DFT results

When PdNi₇Si₈ in Cm ((010) biaxial strain, ε = +2%) is calculated with MACE-MPA-0 (machine-learned potential), the E_strain is 3.877 meV/atom and the half-trace of the in-plane stress tensor (compression negative) is 2.527 GPa.
When Ta₁₁W in Cmmm ((001) biaxial strain, ε = +1.5%) is calculated with PET-OMAD-S (machine-learned potential), the E_strain is 3.044 meV/atom and the half-trace of the in-plane stress tensor (compression negative) is 1.889 GPa.